First-principles data

Co4Rh5Pt in C222_1 was studied in DFT (r2SCAN), where its bulk modulus K equals 242 GPa.
NbNiSi in Pnma was studied in DFT (r2SCAN), where its bulk modulus K equals 222 GPa.
Within DFT (r2SCAN), CuNiO3 in R3c is found to have a bulk modulus K of 219 GPa.
Within DFT (r2SCAN), YZrNi2Si2 in Pmn2_1 is found to have a bulk modulus K of 140 GPa.